Calculated properties

Within rev-vdW-DF2, PSF₃ (No. 31) (at 2 GPa) is found to have a mh* (harmonic average over directions) of 1.722 m0. AsSI (No. 2) was studied in LDA, where its mh* (harmonic average over directions) equals 0.787 m0. Within LDA, Sr2BiSbO6 (C2/m) (remark: doubtful) is found to have a mh* (harmonic average over directions) of 1.108 m0. AgAlGeSe₄ (No. 82) was studied in HSEsol (remark: doubtful), where its mh* (harmonic average over directions) equals 1.183 m0. HfSHCl (R3m) was studied in rVV10, where its mh* (harmonic average over directions) equals 0.897 m0, its VRH shear modulus G equals 26.36 GPa, its Hill Young's modulus EH equals 66.69 GPa, its c11 equals 168.6 GPa and its c12 equals 49.93 GPa. Within HSE06, NaSrSb (P63/mmc) (remark: doubtful: the gap is so narrow that the bands may be inverted) is found to have a mh* (harmonic average over directions) of 0.120 m0. Au₃TeSe₃Br (No. 160) was studied in r²SCAN, where its mh* (harmonic average over directions) equals 1.028 m0. Within rVV10, C₁₆H₄₈Ge₄Ga₂P₂ (No. 2) (remark: doubtful) is found to have a mh* (harmonic average over directions) of 3.773 m0. Within PBEsol, Al₄B₃P₃As₄ (No. 160) (+0.75% uniaxial strain along [0001]) (remark: doubtful: the gap is so narrow that the bands may be inverted) is found to have a mh* (harmonic average over directions) of 0.277 m0. Within PBEsol, Ca₃Ga₃Si₂SbO₁₄ (No. 150) (remark: doubtful) is found to have a mh* (harmonic average over directions) of 5.127 m0. Within r2SCAN+D3(BJ), rhombohedral perovskite KNbO₃ (-4.5% biaxial strain in the (11-20) plane) (remark: doubtful) is found to have a mh* (harmonic average over directions) of 1.428 m0. Within PBEsol, CdSc2SnO6 (R3) (on the lattice of MgSc2SnO6) is found to have a mh* (harmonic average over directions) of 1.556 m0, a VRH shear modulus G of 65.01 GPa, a Hill Young's modulus EH of 177.6 GPa, a c11 of 339.5 GPa and a c12 of 215.8 GPa. In2AlP2As (P3m1) (-1.6% biaxial strain in the (0001) plane) was studied in r²SCAN, where its mh* (harmonic average over directions) equals 0.221 m0, its strain-induced change in total energy equals 6.177 meV per atom and its mean in-plane stress (negative in compression) equals -2.533 GPa. Within r²SCAN, Cu2HgAl2S5 (Cm) is found to have a mh* (harmonic average over directions) of 0.663 m0. NaCl (No. 160) was studied in PBEsol, where its mh* (harmonic average over directions) equals 2.141 m0. C₁₂H₈N₂O₄ (No. 2) was studied in rVV10 (remark: doubtful), where its mh* (harmonic average over directions) equals 5.187 m0.